Simulation summary

Task: estimate the r2SCAN+rVV10 result for trigonal cobalt nickel tungsten antimonide (CoNiW₂Sb₄) [P3̄m1].
Answer: ΔE_f 0.3 eV per atom

Q: What does PET-MAD-S 1.6 (machine-learned potential) give for tetragonal At₂Cl₂Cs₂Pb [I4/mmm] (under 1.5 GPa)?
A: The average volume per atom is 42 Å³/atom.